Simulation summary

Ca5AgAu2 in I4/mcm
functional: r2SCAN meta-GGA
spectral reflectance R(λ) at 450 nm: 71 %
spectral reflectance R(λ) at 550 nm: 74 %
spectral reflectance R(λ) at 633 nm: 74 %
spectral reflectance R(λ) at 650 nm: 74 %

La₂RhIr in P2₁/m
functional: r2SCAN meta-GGA
Re(ε) at 633 nm: 2.0
imaginary part of the dielectric function at 633 nm: 27

ordered TiGa₀.₅Al₀.₅ in P4/mmm
functional: r2SCAN meta-GGA
shear modulus: 80.1 GPa
modulus of elasticity: 198 GPa
negative ratio of transverse to axial strain: 0.24
ρ: 5.09 g/cc
incompressibility K: 125 GPa
universal anisotropy factor AU: 0.68

Zr₃RuRh₂Ga₃ in P6̄2m
functional: r2SCAN meta-GGA
shear modulus: 62.3 GPa
modulus of elasticity: 166 GPa
negative ratio of transverse to axial strain: 0.33
ρ: 8.68 g/cc
incompressibility K: 162 GPa
universal anisotropy factor AU: 0.20

Co2MnSe4 in Fd-3m
functional: r2SCAN meta-GGA
shear modulus: 39.5 GPa
modulus of elasticity: 103 GPa
negative ratio of transverse to axial strain: 0.30
ρ: 6.15 g/cc
incompressibility K: 86.4 GPa
universal anisotropy factor AU: 0.18

NiPd₁₄Sb in Amm2
functional: r2SCAN meta-GGA
plasma frequency: 3.19 eV
r.m.s. Fermi speed: 2.32 ×10⁵ m/s
product of electrical resistivity ρ and carrier mean free path λ: 13.8 ×10⁻¹⁶ Ω m²
min. plasma freq.: 2.55 eV
ωp,max: 3.64 eV
resistivity–mean free path product along the best axis: 10.5 ×10⁻¹⁶ Ω m²

ZnInTiF₆ in C2/c
functional: r2SCAN+U
electron occupation of the 3d subshell per titanium atom: 1.9
mean energy of the filled titanium 3d states measured from the valence band edge: -3.49 eV
electron occupation of the 2p subshell per fluorine atom: 5.7
mean energy of the filled fluorine 2p states measured from the valence band edge: -5.79 eV

K₄LiPa₃S₈ in R3̄m
functional: r2SCAN+rVV10
spontaneous magnetization: 0.11 T
spin polarization at EF: 100 %

Ba₂CaPd₄Sb₃ in P4̄m2
functional: r2SCAN+rVV10
Re(ε) at 633 nm: 0.07
imaginary part of the dielectric function at 633 nm: 11

Sr₂Cu₄AuSb₃ in P4̄m2
functional: HSE06 hybrid DFT
calculated fundamental gap including spin–orbit effects: 0.00 eV

Sr2Pt4Si2As in I-4m2
functional: r2SCAN meta-GGA
elastic stiffness constant C11: 168 GPa
elastic stiffness constant C12: 68.5 GPa
elastic stiffness constant C13: 92.2 GPa
elastic stiffness constant C33: 191 GPa
elastic stiffness constant C44: 57.5 GPa
elastic stiffness constant C66: 23.4 GPa

Ba₂CaPdO₆ in Fm3̄m
functional: r2SCAN meta-GGA
absorption cross section per unit volume of a small sphere in water from 400 to 700 nm: 2.2 μm²/μm³
absorption cross section per unit volume of a small sphere in water from 700 to 1350 nm: 18 μm²/μm³